First-principles data

strontium metaniobate in #62, (110) surface; r²SCAN; specific surface energy: 1.00 J m-2
ZnRuO4 in Cmmm, (110) surface; r²SCAN; specific surface energy: 0.96 J m-2
niobium gallium carbide MAX phase in #194, (10-10) surface; GGA-PBEsol; specific surface energy: 2.22 J m-2
Ag(AsF6)F in Pnma, (001) surface; r2SCAN+rVV10; specific surface energy: 0.30 J m-2
GdAl3 in Pm-3m, (111) surface; r²SCAN; specific surface energy: 1.31 J m-2
Heusler LuPd2In, (211) surface; r²SCAN; specific surface energy: 1.37 J m-2
CePt3B in P4mm, (111) surface; r²SCAN; specific surface energy: 1.30 J m-2
La7LuTa8O8N16 in #8, (12-1) surface; r²SCAN; specific surface energy: 1.44 J m-2
Ga4Sb3As in #215, (310) surface; r2SCAN+rVV10; specific surface energy: 0.78 J m-2
Ba5Al6O14 in #36, (101) surface; r²SCAN; specific surface energy: 0.93 J m-2
B2 ScRh, (110) surface; r²SCAN; specific surface energy: 1.83 J m-2
Nb3Au in #223, (310) surface; r2SCAN+rVV10; specific surface energy: 2.71 J m-2
CeIr3 in #166, (02-21) surface; r²SCAN; specific surface energy: 2.02 J m-2
Hf2Ir in #227, (331) surface; r²SCAN; specific surface energy: 2.06 J m-2
Cd2B2O5 in P-1, (10-2) surface; r²SCAN; specific surface energy: 0.46 J m-2
Hf6CO in #163, (2-1-12) surface; r2SCAN+rVV10; specific surface energy: 2.31 J m-2
diyttrium carbide electride in #166, (0001) surface; r2SCAN+D4; specific surface energy: 0.93 J m-2
Ca4Nb2O9 in #14, (20-3) surface; r²SCAN; specific surface energy: 1.15 J m-2
Zr4O in #148, (11-26) surface; r²SCAN; specific surface energy: 1.79 J m-2
thorium tetraboride in #127, (201) surface; r2SCAN+rVV10; specific surface energy: 2.31 J m-2
ScSe2 in C2/m, (10-1) surface; r²SCAN; specific surface energy: 0.40 J m-2
Ti5Bi in #11, (100) surface; r2SCAN+rVV10; specific surface energy: 1.34 J m-2
CuNiPdO4 in #74, (101) surface; r²SCAN; specific surface energy: 1.16 J m-2
Y7V8SbO32 in #82, (100) surface; r²SCAN (remark: perhaps lowered by a distortion); specific surface energy: 1.31 J m-2